Simulation summary

r2SCAN gives Ge_Al in sapphire (aluminum(III) oxide) (q = -3, Ge displaced from the lattice site after relaxation) a d(Ge–O) for the 3 closest O neighboring Ge or its starting site of 2.07 Å, a longitudinal force constant between Ge and each of the 3 nearest O atoms neighboring it or its starting site of 5.9 eV/Å², a Ge–O distance (4th to 6th nearest O among the neighbors of Ge and of its initial site) of 2.75 Å and a Ge–O stretching force constant for the 4th to 6th nearest O among the neighbors of Ge and of its initial site of 2.2 eV/Å².